{"compound": "Ir(111) surface with a (2×2) overlayer of O in fcc hollows at 0.25 ML coverage", "system": "band of the skeletal bend at C bonded to three C and Ru (mixed with the skeletal bend at CH bonded to two C and Ru; the 3rd highest in wavenumber of 4 such; 2 modes per cell) at the reacting site after the step Ru(EtCp)2 → C14H17Ru* + H* (Ru(EtCp)2 dissociates at a C-H bond of an ethyl's CH3), supercell cross-section 1.0 nm²", "method": "rev-vdW-DF2", "remark": "such values missed their lab check in r2SCAN+rVV10; the product may have lower forms", "harmonic wavenumber (intensity-weighted mean) [cm-1]": 579}
{"compound": "CuAu-I ordered In₀.₅Ga₀.₅As", "system": "missing gallium atom next to a hydrogen interstitial defect, In and Ga in alternate (001) planes (the real alloy is mostly random), charge -2, Cs symmetry, local vibrational mode: the highest of 3, mainly a stretch of As-H", "method": "RPBE at r²SCAN's lattice", "harmonic wavenumber (64-site cell, one k-point) [cm-1]": 2120}
{"compound": "bare GaAs(110)", "system": "band of the symmetric N-C stretch of CH3 bonded to N (one mode per cell) at the reacting site after the step SiMe3(NMe2) → SiMe3* + NMe2*, 1.4 nm² cell", "method": "rev-vdW-DF2", "remark": "the product may have lower forms", "harmonic wavenumber [cm-1]": 951}
{"compound": "amorphous HfO₂ with a surface OH density of 6.7 nm⁻²", "system": "gain peak (mostly the O-H stretch of hydrogen-bonded OH bonded to two Hf) in the infrared difference spectrum (after less before, reacting groups only, field normal to the surface, 20 cm-1 line width) of the step O-H* + O-HfCl3* → (O)2HfCl2* + HCl (earlier: HfCl4 binds at O-H and loses Cl as HCl), supercell cross-section 1.2 nm²", "method": "r²SCAN+rVV10", "remark": "such values missed their lab check in r2SCAN+rVV10; one small patch, and a learned potential made the glass; the product may have lower forms", "harmonic wavenumber [cm-1]": 3561}
{"compound": "β-Si3N4(0001) with 6.0 NH2 and 6.0 NH per nm²", "system": "band of the Si-N stretch of NH2 bonded to Si (2 modes per cell) at the reacting site after the step N-H* + Si(nPr)(OMe)3 → N-Si(nPr)(OMe)2* + MeOH, 1.5 nm² cell", "method": "r²SCAN+rVV10", "remark": "such values missed their lab check in r2SCAN+rVV10; the product may have lower forms", "harmonic wavenumber (intensity-weighted mean) [cm-1]": 843, "harmonic wavenumber with D in place of H [cm-1]": 800}
{"compound": "α-cristobalite SiO₂(101) with a single-silanol density of 4.9 nm⁻²", "system": "band of the bend of OH bonded to Hf and Si (one mode per cell) at the reacting site after the step O-HfBr3* + H → O-HfBr2* + HBr (earlier: HfBr4 binds at O-H and loses Br as HBr), supercell cross-section 1.6 nm²", "method": "r²SCAN+rVV10", "remark": "such values missed their lab check in r2SCAN+rVV10; the product may have lower forms", "harmonic wavenumber [cm-1]": 1112, "harmonic wavenumber with D in place of H [cm-1]": 849}
{"compound": "otherwise H-covered Si(001)-2×1", "system": "band of the Si-B stretch of BH2 bonded to two Si (one mode per cell) at the reacting site after the step BH3(g) → BH2* + H* (at neighbouring atoms of two dimers in one row (bare Si and bare Si)), 2.4 nm² cell", "method": "r²SCAN+rVV10", "remark": "the product may have lower forms", "harmonic wavenumber [cm-1]": 724, "harmonic wavenumber with D in place of H [cm-1]": 665}
{"compound": "clean (0001) surface of ruthenium", "system": "band of the C-C stretch of CH3 bonded to C (mixed with the rock of CH3 bonded to C; the highest in wavenumber of 4 such; 2 modes per cell) at the reacting site after the step SiH3(NiPr2) → SiH3* + NiPr2*, supercell cross-section 1.0 nm²", "method": "r²SCAN+rVV10", "remark": "such values missed their lab check in r2SCAN+rVV10; the product may have lower forms", "harmonic wavenumber (intensity-weighted mean) [cm-1]": 1108}
{"compound": "amorphous InGaZnO₄ with a surface OH density of 6.9 nm⁻²", "system": "band of the O-H stretch of weakly hydrogen-bonded OH bonded to Ga and In (one mode per cell) at the reacting site after the step O-Si(SiCl3)Cl2* + H2O → O-Si(SiCl3)Cl(OH)* + HCl (earlier: Si2Cl6 binds at O-H and loses Cl as HCl; SiCl3 = trichlorosilyl), supercell cross-section 1.2 nm²", "method": "r²SCAN+rVV10", "remark": "such values missed their lab check in r2SCAN+rVV10; one small patch, and a learned potential made the glass; the product may have lower forms", "harmonic wavenumber [cm-1]": 3716, "harmonic wavenumber with D in place of H [cm-1]": 2704}
{"compound": "zircon-type ZrSiO₄", "system": "aluminum atom occupying a silicon lattice site next to a phosphorus atom occupying a silicon lattice site, charge 0, Cs symmetry, local vibrational mode: the only one", "method": "HSE06 at r²SCAN's lattice", "remark": "its lab check passed, but had no case like this; may lie within the host's longitudinal optical band", "harmonic wavenumber [cm-1]": 1141}
{"compound": "clean Ge(100)-p(2×2) with buckled dimers", "system": "band of the rock of CH3 bonded to N (mixed with the antisymmetric deformation of CH3 bonded to N; the highest in wavenumber of 3 such; 4 modes per cell) at the reacting site after the step Hf(NMe2)4 → Hf(NMe2)3* + NMe2*, supercell cross-section 1.3 nm²", "method": "r²SCAN+rVV10", "remark": "the product may have lower forms", "harmonic wavenumber (intensity-weighted mean) [cm-1]": 1274, "harmonic wavenumber with D in place of H [cm-1]": 1176}
{"compound": "hydroxylated (1̄11)-oriented monoclinic ZrO₂ surface with 4.5 × 10¹⁴ bridging OH/cm²", "system": "gain peak (mostly the O-H stretch of OH bonded to two Zr) in the infrared difference spectrum (after less before, reacting groups only, field normal to the surface, 20 cm-1 line width) of the step O-H* + HfCl4 → O-HfCl3* + HCl, supercell cross-section 1.3 nm²", "method": "r²SCAN+rVV10", "remark": "such values missed their lab check in r2SCAN+rVV10; the product may have lower forms", "harmonic wavenumber [cm-1]": 3711}
{"compound": "AlN(101̄0) with 1 ML OH atop surface Al and 1 ML H atop surface N (one per site)", "system": "band of the antisymmetric Si-C stretch of CH3 bonded to Si (mixed with the rock of CH3 bonded to Si; 2 modes per cell) at the reacting site after the step O-H* + SiMe3(NMe2) → O-SiMe3* + HNMe2, supercell cross-section 0.9 nm²", "method": "rev-vdW-DF2", "remark": "the product may have lower forms", "harmonic wavenumber (intensity-weighted mean) [cm-1]": 663}
{"compound": "clean (110) surface of molybdenum", "system": "gain peak (mostly the antisymmetric deformation of CH3 bonded to C) in the infrared difference spectrum (after less before, reacting groups only, field normal to the surface, 20 cm-1 line width) of the step Pt(MeCp)Me3 → Pt(MeCp)Me2* + Me*, supercell cross-section 1.1 nm²", "method": "r²SCAN+rVV10", "remark": "such values missed their lab check in r2SCAN+rVV10; other bonds also changed, which the equation doesn't show; the product may have lower forms", "harmonic wavenumber [cm-1]": 1459}
{"compound": "A-type lanthanum oxide", "system": "nitrogen atom occupying an oxygen lattice site next to a missing lanthanum atom, charge +4, at a 4-fold site of O, C1 symmetry, local vibrational mode: the highest of 6", "method": "HSE06 at r²SCAN's lattice", "remark": "its lab check passed, but had no case like this", "harmonic wavenumber [cm-1]": 1537}
{"compound": "gallium nitride (GaN)", "system": "arsenic atom occupying a nitrogen lattice site next to a beryllium interstitial defect, charge +2, Cs symmetry, local vibrational mode: the 3rd highest of 7, mostly of atoms other than the defect's Be, in a phonon gap", "method": "RPBE at r²SCAN's lattice", "remark": "its lab check passed, but had no case like this", "harmonic wavenumber [cm-1]": 497}
{"compound": "clean (111) surface of copper", "system": "band of the symmetric Mo-Cl stretch of Cl bonded to Cu and Mo (one mode per cell) at the reacting site after the step MoO2Cl2 → MoOCl2* + O*, supercell cross-section 0.9 nm²", "method": "PBEsol", "remark": "such values missed their lab check in r2SCAN+rVV10; the product may have lower forms", "harmonic wavenumber [cm-1]": 340}
{"compound": "magnesium oxide (MgO)", "system": "gallium atom occupying a magnesium lattice site next to a hydrogen interstitial defect, charge 0, C3v symmetry, local vibrational mode: the 2nd highest of 2, a bend or wag of H across its bond to Ga, 2-fold degenerate", "method": "RPBE at r²SCAN's lattice", "harmonic wavenumber [cm-1]": 1181}
{"compound": "β-silicon carbide", "system": "aluminum atom occupying a silicon lattice site next to a carbon antisite on the silicon site, 3C polytype, charge -1, Cs symmetry, local vibrational mode: the 2nd highest of 4, mostly of atoms other than the defect's C, in a phonon gap", "method": "PBEsol at r²SCAN's lattice", "remark": "its lab check passed, but had no case like this", "harmonic wavenumber [cm-1]": 707}
{"compound": "β-gallium oxide", "system": "silicon atom occupying a gallium lattice site next to a zinc atom occupying a gallium lattice site, charge +1, at a 4-fold site of Ga, C1 symmetry, local vibrational mode: the highest of 4, mainly a stretch of O-Si", "method": "r²SCAN", "remark": "its lab check passed, but had no case like this", "harmonic wavenumber [cm-1]": 929, "harmonic wavenumber (³⁰Si in place of ²⁸Si at the defect's Si) [cm-1]": 917, "harmonic wavenumber (¹⁸O in place of ¹⁶O at an O 1.62 Å from the defect's Si) [cm-1]": 902}
{"compound": "indium phosphide (InP)", "system": "silicon atom occupying an indium lattice site next to a hydrogen interstitial defect, charge 0, C3v symmetry, local vibrational mode: the 7th highest of 7, 2-fold degenerate, in a phonon gap", "method": "r²SCAN", "remark": "its lab check passed, but had no case like this", "harmonic wavenumber [cm-1]": 205, "harmonic wavenumber (³⁰Si in place of ²⁸Si at the defect's Si) [cm-1]": 203}
{"compound": "hydroxylated α-Al2O3(0001), with 15.3 bridging OH per nm²", "system": "band of the symmetric C-H stretch of CH3 bonded to Si (2 modes per cell) at the reacting site after the step O-H* + O-SiMe2(NMe2)* → (O)2SiMe2* + HNMe2 (earlier: SiMe2(NMe2)2 binds at O-H and loses NMe2 as HNMe2), 1.4 nm² cell", "method": "r²SCAN+rVV10", "remark": "such values missed their lab check in r2SCAN+rVV10; the product may have lower forms", "harmonic wavenumber (intensity-weighted mean) [cm-1]": 3006, "anharmonic wavenumber (Morse estimate) [cm-1]": 2879, "harmonic wavenumber with D in place of H [cm-1]": 2161}
{"compound": "clean (111) surface of gold", "system": "band of the antisymmetric deformation of CH3 bonded to N (4 modes per cell) at the reacting site after the step SiMe3(NMe2) → SiMe3* + NMe2*, supercell cross-section 1.2 nm²", "method": "r²SCAN+rVV10", "remark": "such values missed their lab check in r2SCAN+rVV10; the real surface's full reconstruction is left out; the product may have lower forms", "harmonic wavenumber (intensity-weighted mean) [cm-1]": 1463, "harmonic wavenumber with D in place of H [cm-1]": 1056}
{"compound": "ordered Hf₀.₅Zr₀.₅O₂", "space_group": "#7", "system": "magnesium atom occupying a hafnium lattice site next to a silicon atom occupying a hafnium lattice site, polar orthorhombic phase, Hf and Zr in alternate (001) planes, charge -2, C1 symmetry, local vibrational mode: the 3rd highest of 3, mostly of atoms other than the defect's Si", "method": "r²SCAN", "remark": "its lab check passed, but had no case like this", "harmonic wavenumber [cm-1]": 846, "harmonic wavenumber (³⁰Si in place of ²⁸Si at the defect's Si) [cm-1]": 845, "harmonic wavenumber (¹⁸O in place of ¹⁶O at an O 1.65 Å from the defect's Si) [cm-1]": 823}
{"compound": "fluorite calcium fluoride", "system": "oxygen atom occupying a fluorine lattice site next to a missing fluorine atom, charge -1, C2v symmetry, local vibrational mode: the 3rd highest of 3", "method": "RPBE at r²SCAN's lattice", "remark": "may lie within the host's longitudinal optical band", "harmonic wavenumber [cm-1]": 460}